[r²SCAN] ZrMo2Se4Te2 in Cm, ultrathin sheet, layer count 2: calculated band gap = 0.00 eV
[TM] C15 YbCo2 (remark: 4f moments left out): density of states within about 0.4 eV of the Fermi energy = 1.056 states/eV per atom, spin polarization near EF = -64.44 %, largest local spin magnetic moment μ_spin = 1.464 μ_B
[GGA-PBEsol] Hg5S2Se2Te in I-4m2: C44 = 20.32 GPa, Poisson's ratio (Voigt–Reuss–Hill average) = 0.378, longitudinal sound velocity vl (polycrystalline) = 3.009 km/s, vt (polycrystal) = 1.335 km/s, θD from elastic constants = 146.7 K
[GGA-PBEsol] Ti2Pd, (101)-cut slab, t ≈ 12 Å, outermost Ti atoms replaced with Hf: vacuum work function = 3.34 eV
[LDA] HfCoAl2 (001) in Cmcm, 9.9 Å slab: vacuum work function = 4.10 eV
[LDA] Fe2Co2PtNi (10-10) in P-3m1, 14.0 Å slab: vacuum work function = 4.33 eV
[r²SCAN+D3(BJ)] Bi2Sb2S3 in R-3m, neutral bismuth-on-antimony antisite, cell size N_atoms = 28: average outward relaxation of the first-neighbor shell around the defect = 0.014 Å, greatest distance moved by any host atom = 0.024 Å
[r²SCAN] BaFeRhP2 (100) in I-4m2, 7.7 Å slab: vacuum work function = 3.69 eV
[MS0] rock-salt InP in Fm-3m, Sb substituting for P, 1 in 16: density of states within about 0.4 eV of the Fermi energy = 0.467 states/eV per atom
[HSE12s] NbW3Mo6 (010) in P21/m, 6.7 Å slab: vacuum work function = 4.78 eV
[r²SCAN+rVV10] LiZrRhSn (110) in F-43m, 6.8 Å slab (remark: doubtful: it includes the strain energy of another functional's geometry): γ_surf = 1.82 J/m^2
[r²SCAN+D3(BJ)] VSn2S2Se4 in Cm: net spin moment = 0.11 Bohr magnetons per atom
[HSE] LaPdZnGe2 in I-4m2, In substituting for Zn, 1 in 5: density of states within about 0.4 eV of the Fermi energy = 0.181 states/eV per atom
[TM] Pt9Zn2Sn in P4/mmm, substitutional nickel impurity at the platinum site (site 1 of 4), substituted fraction x = 1/18: density of states within about 0.4 eV of the Fermi energy = 0.724 states/eV per atom
[HSE] NiV2Se4 (010) in C2/m, 6.7 Å slab (remark: doubtful: it includes the strain energy of another functional's geometry): γ_surf = 0.61 J/m^2
[r²SCAN] La3Pd2Si2N3 (100) in I4/mmm, 3.9 Å slab: γ_surf = 1.07 J/m^2
[WC] Y3Au2Ag3 in P31m, neutral carbon interstitial, cell size N_atoms = 24: density of states within about 0.4 eV of the Fermi energy = 0.560 states/eV per atom
[HSE03] Ru3Pt2Ni (010) in Cm, 4.1 Å slab: calculated band gap = 0.00 eV
[PET-MAD-S 1.6 (machine-learned potential)] Li3YAs2 in P-3m1: frequency of the lowest Γ-point optical mode (negative values denote imaginary frequencies) = 128.3 cm^-1
[GGA-PBEsol] CaLa2Au6 in P6/mmm: θD from elastic constants = 128.2 K
[r²SCAN+rVV10] Lu2Te3 in R-3, neutral Te vacancy, 30-atom cell, Te-rich (remark: doubtful: it includes the strain energy of another functional's geometry): energy of formation = 4.43 eV
[r²SCAN] ScTi2N2 (010) in Immm, 8.2 Å slab: γ_surf = 1.84 J/m^2
[PET-MAD-S 1.6 (machine-learned potential)] LaZn2GaGe in Imm2: G_VRH = 35.33 GPa, aggregate Young's modulus Y (VRH) = 91.02 GPa, Poisson's ratio (Voigt–Reuss–Hill average) = 0.288, longitudinal sound velocity vl (polycrystalline) = 4.107 km/s, vt (polycrystal) = 2.241 km/s, θD from elastic constants = 276.7 K
[TM] YScHf2P4 in P2/m: density of states within about 0.4 eV of the Fermi energy = 0.333 states/eV per atom